Simulation summary

We ran DFT-PBEsol on beta-NaAlO2 and found that its magnetic moment is 0.00 μB/atom.
We ran DFT-r2SCAN on LaNi [Cmcm] and found that its magnetic moment is 0.00 μB/atom.
We ran DFT-PBE on MgTaNbO6 [No. 143] and found that its magnetic moment is 0.00 μB/atom.
We ran r2SCAN+D4 on Cd(OH)F·2H2O [No. 8] and found that its magnetic moment is 0.00 μB/atom.